Within r2SCAN+rVV10, an O atom (in CHO; bonded to C, and to Si of the surface) of reacted HCOOH (split into OH (on Si) and CHO (on Co and Si)) on (111)-oriented CoSi₂ with a bare surface ending in the atomic planes Si, Co, Si (coverage 0.91 per nm²) (remark: other products may be lower) is found to have an O-C bond distance of 1.31 angstrom, a d(O–Si_surf) of 1.77 angstrom and a height h above the top non-H atom of the adsorbate-free slab of 1.6 angstrom.
Within r2SCAN+rVV10, an O atom (in C12H27HfO3; bonded to C and Hf, and to Hf of the surface; one of 2 alike) of the adsorbed product of the step O-H* + Hf(OtBu)4 → O-Hf(OtBu)3* + tBuOH on hydroxylated (1̄11) face of monoclinic-phase HfO₂ bearing 2.3 terminal and 2.3 bridging OH groups per square nanometer (coverage 0.76 per nm²) (remark: the product may have lower forms) is found to have an O-C bond distance of 1.46 angstrom, an O-Hf bond distance of 2.08 angstrom, a d(O–Hf_surf) of 2.38 angstrom and a height h above the top non-H atom of the adsorbate-free slab of 0.6 angstrom.
Within r2SCAN+rVV10, an O atom (bonded to C, and to 2 Mo of the surface; one of 2 alike) of intact adsorbed Mo(CO)6 on pristine molybdenum (110) substrate (coverage 0.89 per nm²) (remark: partly dissociated, with a bond stretched by over 18%) is found to have an O-C bond distance of 1.36 angstrom, a d_min(O_ads–Mo_surf) of 2.12 angstrom, a longest adsorbate–surface O–Mo bond of 2.35 angstrom and a height h above the top non-H atom of the adsorbate-free slab of 1.8 angstrom.
Within r2SCAN+rVV10, an O atom (in C4CrO4; bonded to C; one of 2 alike) of reacted Cr(CO)6 (split into C4CrO4 (on Ru) and 2 × CO (on Ru)) on bare Ru(0001) (coverage 0.99 per nm²) (remark: other products may be lower) is found to have an O-C bond distance of 1.14 angstrom and a height h above the top non-H atom of the adsorbate-free slab of 4.4 angstrom.
An O atom (in C2HF3O2; bonded to C, and to Si of the surface) of reacted CF3COOH (inserted into a surface Si-Si bond) on 2×1-reconstructed Si(100) slab with both atoms of every dimer singly Cl-terminated (coverage 0.85 per nm²) was studied in r2SCAN+rVV10 (remark: other products may be lower), where its O-C bond distance equals 1.42 angstrom, its d(O–Si_surf) equals 1.66 angstrom and its height h above the top non-H atom of the adsorbate-free slab equals -1.1 angstrom.
Within r2SCAN+rVV10, an O atom (bonded to C) of intact adsorbed Co(CO)3(NO) on bare, unpassivated (110) RuAl (coverage 1.00 per nm²) (remark: at best metastable, as a reacted form is lower) is found to have an O-C bond distance of 1.14 angstrom and a height h above the top non-H atom of the adsorbate-free slab of 4.6 angstrom.
An O atom (bonded to C, and to Zr of the surface; accepting an H bond from O) of intact adsorbed hexafluoroacetylacetone (enol) on clean m-ZrO₂(1̄11) (coverage 0.75 per nm²) was studied in r2SCAN+rVV10 (remark: at best metastable, as a reacted form is lower), where its O-C bond distance equals 1.30 angstrom, its d(O–Zr_surf) equals 2.13 angstrom, its H-to-acceptor distance in the hydrogen bond received from oxygen equals 2.14 angstrom and its height h above the top non-H atom of the adsorbate-free slab equals 1.0 angstrom.
Within r2SCAN+rVV10, an O atom (in C3H7AlO; bonded to C and Al; accepting an H bond from O) of the adsorbed product of the step O-H* + O-AlMe(OiPr)* → (O)2Al(OiPr)* + CH4 (earlier: AlMe2(OiPr) monomer binds at O-H and loses Me as CH4) on OH-terminated amorphous SiO₂ (4.1 OH nm⁻²) (coverage 0.69 per nm²) (remark: one small patch, and a learned potential made the glass; the surface is metastable, as it has a lower form; the product may have lower forms) is found to have an O-C bond distance of 1.43 angstrom, an O-Al bond distance of 1.71 angstrom, a H-to-acceptor distance in the hydrogen bond received from oxygen of 1.85 angstrom and a height h above the top non-H atom of the adsorbate-free slab of 1.4 angstrom.
Within r2SCAN+rVV10, an O atom (in C2H3O; bonded to C, and to Al of the surface; accepting an H bond from O) of reacted acetic acid (split into C2H3O (on Al and Ni) and OH (on Al and Ni)) on bare, unpassivated (110) NiAl (coverage 1.08 per nm²) (remark: other products may be lower) is found to have an O-C bond distance of 1.29 angstrom, a d(O–Al_surf) of 1.88 angstrom, a H-to-acceptor distance in the hydrogen bond received from oxygen of 2.14 angstrom and a height h above the top non-H atom of the adsorbate-free slab of 1.8 angstrom.
Within r2SCAN+rVV10, an O atom (in C10H14IrO4; bonded to C; accepting 2 H bonds from O) of the adsorbed product of the step O-H* + Ir(acac)3 → O-Ir(acac)2* + Hacac on hydroxylated α-Al₂O₃(0001) termination with 15.3 μ-OH/nm² (coverage 0.73 per nm²) (remark: the product may have lower forms) is found to have an O-C bond distance of 1.25 angstrom, a shortest d(H···A) of the accepted O–H···A hydrogen bonds of 1.77 angstrom and a height h above the top non-H atom of the adsorbate-free slab of 2.2 angstrom.
Within r2SCAN+rVV10, an O atom (bonded to C and Hf; one of 4 alike) of intact adsorbed Hf(OEt)4 on β-Si₃N₄(0001) slab terminated by 6.0 NH₂ and 6.0 NH per square nanometer of surface (coverage 0.67 per nm²) is found to have an O-C bond distance of 1.40 angstrom, an O-Hf bond distance of 1.95 angstrom and a height h above the top non-H atom of the adsorbate-free slab of 2.4 angstrom.
Within r2SCAN+rVV10, an O atom (bonded to C, and to Cu of the surface) of intact adsorbed tBuCOOH on pristine copper (111) substrate (coverage 1.14 per nm²) is found to have an O-C bond distance of 1.23 angstrom, a d(O–Cu_surf) of 2.07 angstrom and a height h above the top non-H atom of the adsorbate-free slab of 2.1 angstrom.